Computed values

amorphous Al0.74Sr0.15Zr0.11O1.48
functional: DFT (r2SCAN)
remark: a learned potential made the glass
static dielectric constant: 9.93

amorphous Hf0.46Al0.44La0.05Si0.05O1.755
functional: DFT (r2SCAN)
remark: a learned potential made the glass
static dielectric constant: 14.0

amorphous Si0.59Mg0.33Al0.08O1.63
functional: DFT (r2SCAN)
remark: a learned potential made the glass
static dielectric constant: 6.27

amorphous Hf0.77Ti0.13Si0.1O2
functional: DFT (r2SCAN)
remark: a learned potential made the glass
static dielectric constant: 18.3

amorphous Nb68Ti32 oxide
functional: DFT (r2SCAN)
remark: a learned potential made the glass
static dielectric constant: 26.1

amorphous In0.74Hf0.19W0.07O1.7
functional: DFT (r2SCAN)
remark: a learned potential made the glass
static dielectric constant: 17.3

amorphous Ge22S65Se13
functional: DFT (r2SCAN)
remark: a learned potential made the glass
static dielectric constant: 5.69

amorphous Al0.54Hf0.46OxNy (N/(N+O) = 0.44)
functional: DFT (r2SCAN)
remark: a learned potential made the glass
static dielectric constant: 16.0

amorphous Hf0.77Zr0.17Si0.06OxNy (N/(N+O) = 0.18)
functional: DFT (r2SCAN)
remark: a learned potential made the glass
static dielectric constant: 19.8

amorphous Al38Sn35In27 oxide
functional: DFT (r2SCAN)
remark: a learned potential made the glass
static dielectric constant: 12.7

amorphous Ge44P14Se18Te24
functional: DFT (r2SCAN)
remark: a learned potential made the glass
static dielectric constant: 23.2

amorphous Ta87Nb13 oxide
functional: DFT (r2SCAN)
remark: a learned potential made the glass
static dielectric constant: 21.5